DFT results

tetragonal Rh2TaSr (P4/mmm) was studied in r2SCAN, where its interband ε2 (0.5 eV) equals 28, its interband ε2 (0.75 eV) equals 40, its interband ε2 (1 eV) equals 35, its interband ε2 (1.25 eV) equals 23, its interband ε2 (1.5 eV) equals 18 and its interband ε2 (2 eV) equals 16.

Within r2SCAN, Ti2NbZn (P4/mmm) is found to have an interband ε2 (0.5 eV) of 57, an interband ε2 (0.75 eV) of 52, an interband ε2 (1 eV) of 49, an interband ε2 (1.25 eV) of 27, an interband ε2 (1.5 eV) of 22 and an interband ε2 (2 eV) of 23.

monoclinic SnAlAu3 (C2/m) was studied in r2SCAN, where its interband ε2 (0.5 eV) equals 110, its interband ε2 (0.75 eV) equals 74, its interband ε2 (1 eV) equals 51, its interband ε2 (1.25 eV) equals 37, its interband ε2 (1.5 eV) equals 29 and its interband ε2 (2 eV) equals 16.

Within r2SCAN, tetragonal Al2GaAuYb (I4mm) is found to have an interband ε2 (0.5 eV) of 95, an interband ε2 (0.75 eV) of 44, an interband ε2 (1 eV) of 16, an interband ε2 (1.25 eV) of 14, an interband ε2 (1.5 eV) of 19 and an interband ε2 (2 eV) of 18.